Crystal  Space group  Theory  DOS near E_F (about ±0.4 eV) [states/eV per atom]
tetragonal IrIn2  I4/mcm, no. 140  LDA  0.527